Calculated properties

normal spinel Mg2TiO4 in Fd-3m
functional: PET-OMAD-S (machine-learned potential)
average lattice thermal conductivity at room temperature: 27.47 W m-1 K-1
orientation-averaged phonon thermal conductivity at room temperature for isotopically pure material: 28.11 W m-1 K-1

TaZrTiSe₆ in P3m1, biaxially strained by +1.5% in the (0001) plane
functional: DFT-HSE06
computed bandgap: 0.00 eV

CaMn2NAs in Cmcm
functional: DFT-PBEsol
ΔE_f: -0.74 eV per atom

H in Pa-3, under 4 GPa pressure
functional: QSGW
computed minimum vertical band gap: 15.93 eV
lab value: H2 (solid, P63/mmc): optical gap 10.9 eV (electronic excitation threshold at zero pressure)